Q: What does HSE06 give for Ni on the Zr site in baddeleyite (O2Zr) (charge -2, spin 1, about C1 symmetry, nucleus: Ni with 5 O at 1.98 to 2.27 Å, part of the defect and with the most spin) (remark: not checked against measurements; the sign means little, as η is near 1)?
A: The nickel-61 quadrupolar coupling constant CQ is 8.27 MHz and the asymmetry of the EFG tensor is 0.96.

Task: estimate the DD-PBE0 on HSE06 geometries result for Ni on the Si site in zinc-blende Si0.5Ge0.5 in F-43m, No. 216 (an ordered alloy, charge -1, spin 1/2, about Cs symmetry, nucleus: Ni with 4 Ge at 2.29 to 2.35 Å, part of the defect and with the most spin) (remark: not checked against measurements; not the lowest state that a search found; not HSE06's ground state).
Answer: nickel-61 quadrupolar coupling constant CQ -31.7 MHz